* H interstitial near the Si(111) interface with SiO<sub>2</sub>, distance to interface 2 = 0.1 Å, in a-SiO<sub>2</sub>, CN(Si) = 2 at q = +1, CN(Si) = 1 at q = -1: TASK (remark: one site in one model; the same calculation in HSE06 missed its lab check) energy of the +1/-1 charge transition level above the valence-band maximum of silicon 0.66 eV